DFT results

conversion of adsorbed HCOOH and adsorbed fluorine into adsorbed HCOO and adsorbed HF on Ru(0001); optB88-vdW//rev-vdW-DF2 (remark: the same calculation in rev-vdW-DF2 missed its lab check; a lower minimum lies just before the saddle; the top lies below the separated reactants or products); barrier height from the separately adsorbed reactants: -0.13 eV
reaction Mo((CH3)3CN)2Cl2* + Zn(C2H5)2* → Mo((CH3)3CN)2Cl* + Zn(C2H5)2Cl* on Mo(110); rev-vdW-DF2 (remark: this method missed its lab check; close to its periodic image, so may depend on the cell's size; the barrier may be far too high, as the path may not begin at the reactant's lowest pose; only an estimate, as no saddle converged; a reactant or product has no intact minimum); barrier height from the separately adsorbed reactants: 1.19 eV
reaction dmap* + HI* → Hdmap* + I* on Ni(111), Hdmap: 1-dimethylamino-2-propanol, dmap: 1-dimethylamino-2-propoxide; RPBE//rev-vdW-DF2 (remark: the path may rise further; only an estimate, as no saddle converged); barrier height from the separately adsorbed reactants: 0.60 eV
H transfer from H2O* to hfac* to form Hhfac* and OH* on the Rh(111) surface, Hhfac: hexafluoroacetylacetone (enol), hfac: hexafluoroacetylacetonate; optB88-vdW//rev-vdW-DF2 (remark: the same calculation in rev-vdW-DF2 missed its lab check; the saddle is mainly another motion than the bond's breaking); barrier height from the separately adsorbed reactants: 0.17 eV
ALD surface step IrF6* + Si* → IrF5* + SiF* on Ir(111) with 7.8 nm⁻² of preadsorbed Si, cell cross-section 1.03 nm^2; r2SCAN+rVV10//rev-vdW-DF2 (remark: the same calculation in rev-vdW-DF2 missed its lab check on clean surfaces' barriers; the surface itself rearranges; an adsorbed state may be short-lived; it may split as it lands; only an estimate, as no saddle converged; the top lies below the separated reactants or products); barrier height from the separately adsorbed reactants: -1.04 eV
TiI* + H* → Ti* + HI* on the aluminum-terminated (110) surface of Al3Ti; optB88-vdW//rev-vdW-DF2 (remark: the same calculation in rev-vdW-DF2 missed its lab check; a lower minimum lies just before the saddle); barrier height from the separately adsorbed reactants: 2.22 eV
reaction H2* + Cl* → HCl* + H* on Si-terminated MnP-type RhSi(011) (axes b < a < c); RPBE//rev-vdW-DF2; barrier height from the separately adsorbed reactants: 1.13 eV